DFT results

amorphous InGaZnO4, O atom (bonded to 1 In, 1 Ga and 1 Zn; 3.77 Å from the defect) at interstitial H (charge -1; as H on metal; nearest metals Zn at 1.8 Å, In at 2.0 Å, Ga at 2.8 Å, Ga at 3.1 Å and In at 3.2 Å)
functional: LAK on r2SCAN geometries
remark: such values missed their lab check; a learned potential made the glass; usually not the lowest form at this charge; the sign means little, as η is near 1
quadrupole coupling C_Q of ¹⁷O: -3.18 MHz